First-principles data

Task: estimate the r²SCAN result for monoclinic K$_{3}$MnSbCO$_{3}$ [P2$_{1}$].
Answer: volume 22 Å³/atom

Q: What does r²SCAN+D4 give for orthorhombic CuSi$_{2}$O$_{5}$ [Ama2]?
A: The volume is 14 Å³/atom.